The reaction RuCpEt(CO)2 → Ru(C5H5)Et(CO)* + CO (RuCpEt(CO)2 = dicarbonyl(cyclopentadienyl)(ethyl)ruthenium) at a full inhibitor layer of acetic acid (bound by AcOH + NH2* → C2H3O2* + NH3; 4.3 per nm²), less one molecule per cell, on a-Si3N4 with an areal density of 4.3 per nm² for NH2 and 4.3 per nm² for NH (cell footprint 1.16 nm²) was studied in r²SCAN+rVV10 (remark: an unconfirmed saddle; one patch of a glass that a learned potential made; the slab has a lower form), where its Bader charge of the reacting N atom at the transition state equals -1.91 e, its Bader charge of the reacting Ru atom at the transition state equals 0.81 e and its Bader charge of the reacting C atom at the transition state equals 1.09 e.